{"formula": "ordered W0.75Mo0.25S1.75Se0.25", "sg": "P3m1, No. 156", "case": "+1% equibiaxial strain in (0001)", "xc": "PBE+D3(BJ)", "energy difference ΔE with respect to the unstrained lattice [meV atom⁻¹]": 3.120, "direction-averaged in-plane stress σip (positive for tension) [GPa]": 2.780}
{"formula": "Al2LuLaO6", "sg": "I-42m, No. 121", "case": "+2.4% biaxial (100) strain at constant perpendicular cell length", "xc": "GGA-PBEsol", "remark": "doubtful", "energy difference ΔE with respect to the unstrained lattice [meV atom⁻¹]": 18.09}
{"formula": "MoW2TaN4", "sg": "P-3m1, No. 164", "case": "-2.4% equibiaxial strain in (0001)", "xc": "MACE-MPA-0 (machine-learned potential)", "energy difference ΔE with respect to the unstrained lattice [meV atom⁻¹]": 34.83, "direction-averaged in-plane stress σip (positive for tension) [GPa]": -24.30}
{"formula": "In2GaAl3N6", "sg": "Cm", "case": "+1.6% uniaxial strain along [010]", "xc": "MACE-MPA-0 (machine-learned potential)", "energy difference ΔE with respect to the unstrained lattice [meV atom⁻¹]": 2.242, "uniaxial normal stress (compression negative) [GPa]": 3.558}
{"formula": "AlScYN3", "sg": "Imm2, No. 44", "case": "+2.4% uniaxial deformation along [001]", "xc": "PET-OMat-S (machine-learned potential)", "energy difference ΔE with respect to the unstrained lattice [meV atom⁻¹]": 6.996, "uniaxial normal stress (compression negative) [GPa]": 7.745}
{"formula": "ordered W0.5Mo0.5", "sg": "Cmmm, No. 65", "case": "-2% equibiaxial strain in (100)", "xc": "r²SCAN", "remark": "doubtful: it includes the strain energy of another functional's geometry", "energy difference ΔE with respect to the unstrained lattice [meV atom⁻¹]": 38.25}
{"formula": "indium sulfide (In2S3)", "sg": "R-3m, No. 166", "case": "-1% uniaxial deformation along [1-100]", "xc": "DFT-LDA", "energy difference ΔE with respect to the unstrained lattice [meV atom⁻¹]": 0.694, "uniaxial normal stress (compression negative) [GPa]": -1.059}
{"formula": "NbRuRhCo", "sg": "Pmmm", "case": "+4.5% biaxial strain in the (001) plane, other dimensions held", "xc": "PET-OMat-S (machine-learned potential)", "energy difference ΔE with respect to the unstrained lattice [meV atom⁻¹]": 85.69, "direction-averaged in-plane stress σip (positive for tension) [GPa]": 20.17}
{"formula": "ordered Hg0.5Zn0.5S0.5Se0.5", "sg": "R3m, No. 160", "case": "+2% equibiaxial strain in (0001)", "xc": "GGA-PBEsol", "energy difference ΔE with respect to the unstrained lattice [meV atom⁻¹]": 5.198, "direction-averaged in-plane stress σip (positive for tension) [GPa]": 1.782}
{"formula": "cubic perovskite barium zirconate", "case": "-2.25% biaxial (001) strain at constant perpendicular cell length", "xc": "CHGNet 0.3.0+D3(BJ) (machine-learned potential)", "energy difference ΔE with respect to the unstrained lattice [meV atom⁻¹]": 19.61, "direction-averaged in-plane stress σip (positive for tension) [GPa]": -9.783}
{"formula": "Mg6Zn2Te7Se", "sg": "Imm2", "case": "-2.25% biaxial strain in the (001) plane", "xc": "SevenNet-0 (machine-learned potential)", "energy difference ΔE with respect to the unstrained lattice [meV atom⁻¹]": -2.509, "direction-averaged in-plane stress σip (positive for tension) [GPa]": -0.671}
{"formula": "Ti3Pb", "sg": "P63/mmc", "case": "+2.4% biaxial strain in the (0001) plane", "xc": "EAM (force field)", "energy difference ΔE with respect to the unstrained lattice [meV atom⁻¹]": 5.990, "direction-averaged in-plane stress σip (positive for tension) [GPa]": 1.685}
{"formula": "ordered Si0.5Ge0.5", "sg": "R3m, No. 160", "case": "+1% equibiaxial strain in (11-20)", "xc": "GFN1-xTB (tight binding)", "energy difference ΔE with respect to the unstrained lattice [meV atom⁻¹]": 2.130, "direction-averaged in-plane stress σip (positive for tension) [GPa]": 1.464}
{"formula": "InPO3", "sg": "R3m, No. 160", "case": "+1.5% strain along [11-20], no Poisson relaxation", "xc": "rev-vdW-DF2", "energy difference ΔE with respect to the unstrained lattice [meV atom⁻¹]": 0.848, "uniaxial normal stress (compression negative) [GPa]": 2.002}
{"formula": "ordered Ge0.5Si2.5N4", "sg": "I-4, No. 82", "case": "+1% equibiaxial strain in (001)", "xc": "MACE-MPA-0 (machine-learned potential)", "energy difference ΔE with respect to the unstrained lattice [meV atom⁻¹]": 2.163, "direction-averaged in-plane stress σip (positive for tension) [GPa]": 3.451}
{"formula": "Cu5In3O4", "sg": "C2, No. 5", "case": "-2% equibiaxial strain in (001)", "xc": "r²SCAN", "energy difference ΔE with respect to the unstrained lattice [meV atom⁻¹]": 1.230, "direction-averaged in-plane stress σip (positive for tension) [GPa]": -0.342}
{"formula": "Zr2CeCaO7", "sg": "Imma, No. 74", "case": "+3% equibiaxial strain in (100)", "xc": "MACE-MPA-0 (machine-learned potential)", "energy difference ΔE with respect to the unstrained lattice [meV atom⁻¹]": 19.70, "direction-averaged in-plane stress σip (positive for tension) [GPa]": 7.309}
{"formula": "Mg3PAs", "sg": "Cmme, No. 67", "case": "+2.4% uniaxial deformation along [001]", "xc": "PET-OMAD-S+D3(BJ) (machine-learned potential)", "energy difference ΔE with respect to the unstrained lattice [meV atom⁻¹]": 3.545, "uniaxial normal stress (compression negative) [GPa]": 2.206}
{"formula": "CoNiGeSi", "sg": "P21", "case": "-1.5% biaxial strain in the (100) plane, other dimensions held", "xc": "PET-OMat-S (machine-learned potential)", "energy difference ΔE with respect to the unstrained lattice [meV atom⁻¹]": 6.553, "direction-averaged in-plane stress σip (positive for tension) [GPa]": -6.110}
{"formula": "SnGe", "sg": "F-43m", "case": "-3% biaxial strain in the (001) plane", "xc": "PET-OMAD-S (machine-learned potential)", "energy difference ΔE with respect to the unstrained lattice [meV atom⁻¹]": 12.50, "direction-averaged in-plane stress σip (positive for tension) [GPa]": -2.314}
{"formula": "potassium fluoride (KF)", "sg": "Fm-3m, No. 225", "case": "+3.6% equibiaxial strain in (111)", "xc": "PBE+D3(BJ)", "energy difference ΔE with respect to the unstrained lattice [meV atom⁻¹]": 6.547, "direction-averaged in-plane stress σip (positive for tension) [GPa]": 1.641}
{"formula": "ordered In0.6Ga0.4P", "sg": "R3m, No. 160", "case": "+1.5% uniaxial deformation along [11-20]", "xc": "GFN1-xTB (tight binding)", "energy difference ΔE with respect to the unstrained lattice [meV atom⁻¹]": 1.370, "uniaxial normal stress (compression negative) [GPa]": 1.189}
{"formula": "Li2GeMoO6", "sg": "R-3, No. 148", "case": "shear strain of +1.5% between the [11-20] and [1-100] directions", "xc": "PET-OMat-S (machine-learned potential)", "energy difference ΔE with respect to the unstrained lattice [meV atom⁻¹]": 0.813, "shear stress σs [GPa]": 1.717}
{"formula": "SnSi5", "sg": "Imm2", "case": "-2% biaxial strain in the (001) plane", "xc": "PET-OMAD-S (machine-learned potential)", "energy difference ΔE with respect to the unstrained lattice [meV atom⁻¹]": 6.642, "direction-averaged in-plane stress σip (positive for tension) [GPa]": -2.473}